Computed values

At the HSE level, the (010) surface plane of C$_2$HfTa$_2$ (Immm, No. 71) (thickness t = 8.6 Å) shows an electronic density of states near the Fermi level (within about 0.2 eV) of 0.296 states/eV per atom.
At the HSEsol level, the (10-10) surface of FePt2 (P63/mmc) (14.9 Å film) shows an electronic density of states near the Fermi level (within about 0.2 eV) of 0.351 states/eV per atom, a spin polarization around the Fermi energy of -27.87 % and a largest atomic spin magnetic moment of 3.701 μB.
According to HISS, the (100) surface plane of Al$_4$Co$_3$Ni$_2$Ru$_3$ (P2/m, No. 10) (thickness t = 12.1 Å) has an electronic density of states near the Fermi level (within about 0.2 eV) of 0.210 states/eV per atom, a spin polarization around the Fermi energy of 8.51 % and a largest atomic spin magnetic moment of 1.803 μB.
According to rVV10, AuCaSb (P6$_3$mc, No. 186) has an electronic density of states near the Fermi level (within about 0.2 eV) of 0.063 states/eV per atom.
According to r2SCAN+SOC, the (001) surface plane of AlHfRh (Pnma, No. 62) (thickness t = 11.2 Å) has an electronic density of states near the Fermi level (within about 0.2 eV) of 0.516 states/eV per atom.
According to GGA-PBEsol, L12 Ir$_3$U has an electronic density of states near the Fermi level (within about 0.2 eV) of 0.950 states/eV per atom and a mean Fermi speed of 2.629 10⁵ m/s.
According to SCAN+rVV10, MgLa2Zn (Fm-3m) has an electronic density of states near the Fermi level (within about 0.2 eV) of 0.967 states/eV per atom and a mean Fermi speed of 3.463 10⁵ m/s.
At the GGA-PBEsol level, a thin (010)-oriented layer of In$_2$La$_3$ (thickness ≈ 7 Å, Al substituted for the outermost In) shows an electronic density of states near the Fermi level (within about 0.2 eV) of 1.225 states/eV per atom.
At the v2-sregTM level, BaPd2GeAs (I4/mmm) (remark: doubtful) shows an electronic density of states near the Fermi level (within about 0.2 eV) of 0.375 states/eV per atom.
According to SOGGA, the (100) surface plane of Ca$_3$Hf$_2$N$_6$Ta (C2/m, No. 12) (thickness t = 20.8 Å) has an electronic density of states near the Fermi level (within about 0.2 eV) of 0.158 states/eV per atom.
According to WC, the (110) surface of La3AuGa2 (P4/mmm) (10.6 Å film) has an electronic density of states near the Fermi level (within about 0.2 eV) of 0.934 states/eV per atom.
At the HISS level, the (11-20) surface plane of Mg$_4$PtSi$_2$ (R-3m, No. 166) (thickness t = 8.8 Å) shows an electronic density of states near the Fermi level (within about 0.2 eV) of 0.362 states/eV per atom.
At the HISS level, Ga$_3$In$_2$NiY$_3$ (P-62m, No. 189) shows an electronic density of states near the Fermi level (within about 0.2 eV) of 0.291 states/eV per atom.
At the HSE level, the (110) surface plane of Ba$_3$CuIn (C2/m, No. 12) (thickness t = 8.4 Å) shows an electronic density of states near the Fermi level (within about 0.2 eV) of 0.811 states/eV per atom.
According to MS-PBEl, the (101) surface of Zr4ZnGa (P4/mcc) (8.2 Å film) has an electronic density of states near the Fermi level (within about 0.2 eV) of 1.155 states/eV per atom.
According to GGA-PBEsol, a thin (110)-oriented layer of NbSbTi$_2$ (about 10 Å thick, orientation given in the ordered crystal's axes, with bismuth in place of the outermost antimony) has an electronic density of states near the Fermi level (within about 0.2 eV) of 0.937 states/eV per atom.